Calculated properties

## Ca3GdTi4O12 (No. 6)
r²SCAN+U results
μ_Gd: 6.85 Bohr magnetons

## Zr2IrAu (No. 123)
r2SCAN results
partial DOS of Zr 4d states at E_F per eV and Zr atom: 1.15
partial DOS of Ir 5d states at E_F per eV and Ir atom: 0.50
partial DOS of Au 5d states at E_F per eV and Au atom: 0.12

## HgCr5Se8 (No. 12)
r2SCAN results
5d orbital population per Hg atom (occupied states): 10
E_F-referenced center of mass of the occupied Hg 5d partial DOS: -5.03 eV
3d orbital population per Cr atom (occupied states): 4.8
E_F-referenced center of mass of the occupied Cr 3d partial DOS: -2.15 eV
4p orbital population per Se atom (occupied states): 4.6
E_F-referenced center of mass of the occupied Se 4p partial DOS: -2.92 eV

## LaY2Mg3Ir2Pt (Amm2)
r2SCAN results
5d orbital population per La atom (occupied states): 2.5
E_F-referenced center of mass of the occupied La 5d partial DOS: -2.59 eV
4f orbital population per La atom (occupied states): 0.2
E_F-referenced center of mass of the occupied La 4f partial DOS: -1.89 eV
4d orbital population per Y atom (occupied states): 2.1
E_F-referenced center of mass of the occupied Y 4d partial DOS: -2.51 eV